Simulation summary

tetragonal IrO2 (iridium dioxide) (P42/mnm), Si diffusing by the vacancy mechanism, replacing iridium, with an iridium-site vacancy as its partner
functional: r²SCAN
Bader charge of Si (at the transition state): 3.33 e
magnetic moment of Si (at the transition state): 0 μB
relaxation volume (at the transition state): -4.4 Å³
shortest Si-O distance (at the transition state): 1.69 Å

m-hafnia, Si_Hf–Li_i center, charge +1, atom: Si with 5 O at 1.67 to 1.84 Å and 1 Li at 2.43 Å, part of the defect
functional: r²SCAN
Bader charge of Si (ground state): 3.15 e